ThIrSi (I41md): theory against experiment

Band gap. In the lab it is 0 eV (tetragonal, a metal, no gap). Calculations give 0.00 eV with r²SCAN+rVV10, 0.00 eV with DFT (r2SCAN) and 0.00 eV with DFT-PBE.